DFT results

1. conversion of adsorbed Ru(acac)3 into adsorbed Ru(CH3C(O)CHC(CH2)O)(acac)2 plus adsorbed H on Ru(0001) covered beforehand with 13.2 Al per nm², 1.59 nm² cell, acac: acetylacetonate: optB88-vdW//rev-vdW-DF2 (remark: the same calculation in rev-vdW-DF2 missed its lab check on clean surfaces' barriers; the surface itself rearranges; the search may have missed a lower arrangement of the layer) forward activation barrier from the adsorbed reactant 0.75 eV
2. the reaction cyclo[CH2CH2CH2CHCHCH]* → chd* + H* on Ir(100), chd: 1,3-cyclohexadiene: RPBE//rev-vdW-DF2 forward activation barrier from the adsorbed reactant 0.48 eV
3. the reaction BH3* → BH2* + H* on Rh(111) precovered with 2.5 Me-amd per nm², 1.57 nm² cell, Me-amd: N,N'-dimethylacetamidinate: RPBE//rev-vdW-DF2 forward activation barrier from the adsorbed reactant 0.15 eV, reverse E_a relative to isolated adsorbed products 0.34 eV
4. reaction Ni(tmeda)* → Ni* + tmeda* on Al-terminated NiAl(100), tmeda: tetramethylethylenediamine: RPBE//rev-vdW-DF2 forward activation barrier from the adsorbed reactant 0.65 eV